Crystal	Theory	Remark	k<sub>min</sub>(300 K) in the Cahill-Pohl model [W/(m·K)]	High-temperature k<sub>min</sub> from the Cahill model [W/(m·K)]	Longitudinal sound speed c<sub>L</sub> [km s⁻¹]	Shear wave speed [km s⁻¹]
amorphous Si69Zr18Al13 oxynitride with 58% N	r²SCAN+rVV10	a learned potential made the glass	1.4	1.8	7.91	4.40
amorphous Hf<sub>0.7</sub>Sc<sub>0.3</sub>O<sub>0.74</sub>N<sub>0.74</sub>	r²SCAN+rVV10	a learned potential made the glass	0.93	1.0	5.01	2.63